We ran DFT-PBEsol on Ge2BiSbTe5 [P1] (P1 order with 44% unlike pairs) and found that its formation energy is -0.1 eV per atom.
We ran PBE+U on orthorhombic CaTi$_2$Cr$_2$O$_9$ [Pmmn] and found that its formation energy is -2.8 eV per atom.
We ran DFT (LDA) on monoclinic As$_2$P$_5$Cl$_3$ [Cm] (remark: doubtful: it includes the strain energy of another functional's geometry) and found that its formation energy is -0.2 eV per atom.
We ran AM05 on cubic CdHgS$_2$ [F-43m] and found that its formation energy is -0.5 eV per atom.
When tetragonal Sr$_2$TiZrO$_6$ [I4/m] is calculated with DFT-PBEsol, the formation energy is -3.3 eV per atom.
When rhombohedral Hf$_3$Cr$_2$N$_5$ [R-3m] is calculated with DFT-PBEsol, the formation energy is -1.4 eV per atom.
We ran PET-MAD-S 1.6+D3(BJ) (machine-learned potential) on trigonal InGaP$_2$ [P3m1] and found that its formation energy is -0.4 eV per atom.
When hexagonal Nb$_2$GeAs [P6$_3$/mmc] is calculated with DFT-r2SCAN, the formation energy is -0.4 eV per atom.
We ran vdW-DF-cx on orthorhombic CoAgSn$_8$ [C222] and found that its formation energy is 0.0 eV per atom.
When tetragonal La$_2$PtIn$_5$Ga$_5$ [I-4m2] is calculated with AM05 (remark: doubtful: it includes the strain energy of another functional's geometry), the formation energy is -0.4 eV per atom.
We ran DFT-PBEsol on monoclinic HfTi$_3$O$_8$ [P2/c] (P2/c order with 50% unlike pairs) and found that its formation energy is -3.3 eV per atom.
When hexagonal NbSeTe [P6$_3$mc] is calculated with PET-OMAD-S (machine-learned potential) (remark: doubtful: it includes the strain energy of another functional's geometry), the formation energy is -0.7 eV per atom.
When monoclinic W$_3$MoSe$_2$Te$_6$ [Pm] is calculated with rev-vdW-DF2, the formation energy is -0.2 eV per atom.
We ran DFT-r2SCAN on hexagonal CdIn$_2$HfO$_6$ [P-6m2] and found that its formation energy is -2.0 eV per atom.
We ran DFT-r2SCAN on Cu4In3Sn [Pmm2] (remark: doubtful: it includes the strain energy of another functional's geometry) and found that its formation energy is 0.0 eV per atom.
We ran DFT-PBE on hexagonal niobium phosphide [P-6m2] and found that its formation energy is -1.0 eV per atom.
We ran DFT-PBEsol on orthorhombic Sr$_{10}$Ge$_3$Si$_3$ [F222] and found that its formation energy is -0.5 eV per atom.
We ran rSCAN on ScAlO3 [R3c] (remark: doubtful: it includes the strain energy of another functional's geometry) and found that its formation energy is -3.5 eV per atom.
When tetragonal Fe$_2$Ni [I4/mmm] (started as I4/mmm) is calculated with WC, the formation energy is 0.0 eV per atom.
We ran PET-OMat-S (machine-learned potential) on PtSnNb2Se8 [P3m1] (remark: doubtful: it includes the strain energy of another functional's geometry) and found that its formation energy is -0.5 eV per atom.
When monoclinic MnZnSb$_2$O$_7$ [C2] is calculated with DFT (LDA), the formation energy is -1.3 eV per atom.
When orthorhombic SrCrFeO$_4$ [Cmc2$_1$] is calculated with PBE+U, the formation energy is -2.2 eV per atom.
When SnGeSi2O8 [P3m1] is calculated with DFT-PBEsol, the formation energy is -2.1 eV per atom.
When cubic TiNi$_2$Al [Fm-3m] is calculated with DFT-PBEsol, the formation energy is -0.6 eV per atom.
We ran PET-OMAD-S+D3(BJ) (machine-learned potential) on monoclinic InSbS$_3$ [C2/m] and found that its formation energy is -0.5 eV per atom.
When Fe$_2$AlB$_2$ MAB phase is calculated with DFT-PBEsol, the formation energy is -0.5 eV per atom.
We ran DFT-PBE on TaGeSi [P3212] and found that its formation energy is -0.3 eV per atom.
When rhombohedral CrPC [R-3m] is calculated with DFT (LDA) (remark: doubtful: it includes the strain energy of another functional's geometry), the formation energy is 0.4 eV per atom.
We ran DFT-PBEsol on CdZn3S3Se [Pm] and found that its formation energy is -0.7 eV per atom.
We ran DFT-PBEsol on ilmenite-type zinc metagermanate and found that its formation energy is -1.7 eV per atom.
We ran DFT-r2SCAN on monoclinic VNbO$_4$ [P2$_1$] and found that its formation energy is -2.8 eV per atom.
When cubic Ge$_7$C [P-43m] is calculated with PBE+D2 (remark: doubtful: it includes the strain energy of another functional's geometry), the formation energy is 0.3 eV per atom.